Task: estimate the transition-state theory on r²SCAN+rVV10 result for tetrakis(dimethylamido)hafnium adsorbed on a full inhibitor layer of butanal (bound by butanal → C4H7O* + ½ H2; 5.4 per nm²), less one molecule per cell, on Pt (111), bare (1.67 nm² cell) (remark: not checked against measurements; the reference layer relaxed to a lower form; with estimated vibrations).
Answer: activation energy of non-dissociative desorption at 250 °C (Arrhenius) 0.68 eV, lg(A/s⁻¹) for desorption of the undissociated molecule, T = 250 °C 19.1, log10(k_des/s⁻¹) for molecular desorption at 150 °C 11.0 and log10(k_des/s⁻¹) for molecular desorption at 250 °C 12.5